{"formula": "TaZn3", "sg": "P63/mmc", "xc": "r²SCAN+SOC", "calculated energy gap [eV]": 0.00}
{"formula": "Ga₆PAs₅", "sg": "C2", "xc": "HSE06 hybrid DFT", "calculated largest gap near EF [eV]": 1.575, "calculated energy separation between the highest filled and lowest empty states [eV]": 1.575}